With DFT-PBEsol, we obtain for the neutral sulfur self-interstitial in CdS in I4/mmm ((001)-oriented, in-plane biaxial strain of +3%, supercell size 32 atoms) a max. displacement of host atoms of 0.980 Å.